Within DFT-HSE06, a (110)-oriented slab of MgNbCo₂ intermetallic (≈11 Å thick, Mg → Ga substitution at the outermost Mg sites) is found to have a magnetic moment of 0.5 μB/atom.